DFT results

barium cerium indium oxide (Ba4Ce2In2O11) [Pm]; r²SCAN; density 6.32 g/cm³; energy above competing phases 16 meV/atom; cohesive energy 5.63 eV/atom
FeO24P6V3 [R3]; r2SCAN+U; density 3.01 g/cm³; energy above competing phases 38 meV/atom
thallium hafnium sulfide (TlHf3S6) [P-3m1]; r²SCAN; density 6.58 g/cm³; energy above competing phases 9 meV/atom; cohesive energy 5.53 eV/atom; states at Fermi level 0.26 per eV per atom
GaN4PZn2 [I-4]; r²SCAN; density 5.63 g/cm³; energy above competing phases 12 meV/atom; cohesive energy 4.14 eV/atom
Nb9Mo7 [P4/mmm]; r²SCAN; density 9.30 g/cm³; energy above competing phases 5 meV/atom; cohesive energy 6.20 eV/atom; states at Fermi level 0.65 per eV per atom
AgCrO8S2 [C2/m]; r2SCAN+U; density 3.91 g/cm³; energy above competing phases -2 meV/atom
Ir3Pt [R-3m]; vdW-DF3-opt2; density 21.99 g/cm³; energy above competing phases 18 meV/atom; states at Fermi level 1.27 per eV per atom
Al2K3O12P3 [Pna21]; r2SCAN+rVV10; density 2.51 g/cm³; energy above competing phases 7 meV/atom; cohesive energy 5.50 eV/atom
GaGeO3 [P-31m]; r²SCAN; density 5.08 g/cm³; energy above competing phases 44 meV/atom; cohesive energy 4.87 eV/atom
Cs3Au6Tl5 [Immm]; r²SCAN; density 10.08 g/cm³; energy above competing phases 41 meV/atom; cohesive energy 2.54 eV/atom; states at Fermi level 0.34 per eV per atom
SrSbF5 [Pbcm]; r2SCAN+rVV10; density 4.79 g/cm³; energy above competing phases -38 meV/atom; cohesive energy 4.62 eV/atom
ZnNiGe2O6 [C2/c]; r2SCAN+U; density 5.54 g/cm³; energy above competing phases 46 meV/atom